Calculated properties

* tetragonal FePd4 (I4/m): MACE-MPA-0 (machine-learned potential) C44 94.99 GPa, highest zone-center phonon frequency of the computed cell 194.6 1/cm, isotropic Poisson ratio (VRH) 0.343, longitudinal wave velocity of the polycrystalline aggregate 4.769 km s⁻¹, polycrystalline shear wave velocity 2.332 km s⁻¹, Debye characteristic temperature from elastic data 317.0 K
* TbIr2Si2 (P4/nmm): optPBE-vdW density of electronic states g(E) within roughly 0.2 eV on either side of the Fermi level 1.285 states/eV per atom, electron spin polarization in an energy window around E_F -60.31 %, max. atomic spin moment m_s 5.727 Bohr magnetons [lab value: TbIr2Si2 (I, I4/mmm): ordered moment 8.1 μB (for Tb)]
* Na2MnNiO4 (P2/m), neutral Mn vacancy, 32-atom cell: PBEsol+U calculated largest gap near E_F 0.518 eV, calculated E_LUMO − E_HOMO 0.518 eV
* CaPS3 (R-3), neutral P-on-S antisite, 40-atom cell: HSE06+D3(BJ) calculated largest gap near E_F 1.712 eV, calculated E_LUMO − E_HOMO 1.371 eV, net spin magnetization integrated over the cell 1 Bohr magnetons, max. atomic spin moment m_s 0.363 Bohr magnetons
* cubic Ba2CoVO6 (Fm-3m): PET-OMat-S (machine-learned potential) C11 -822.4 GPa, C12 625.3 GPa, C44 99.93 GPa, highest zone-center phonon frequency of the computed cell 670.9 1/cm
* Cd4SnS5 (I4/mmm): rev-vdW-DF2 density of electronic states g(E) within roughly 0.2 eV on either side of the Fermi level 0.104 states/eV per atom
* rhombohedral Sn4P7N (R3): MACE-MPA-0 (machine-learned potential) (remark: doubtful: the cell and its end members may not have kept one structure) alloy formation enthalpy from the Pa-3 parent compounds SnN2 and SnP2 20.35 meV/atom
* delafossite ScCuO2 (R-3m), Fe substituting for Cu, sublattice concentration 1/7: r2SCAN+rVV10 net spin magnetization integrated over the cell 3 Bohr magnetons, max. atomic spin moment m_s 2.811 Bohr magnetons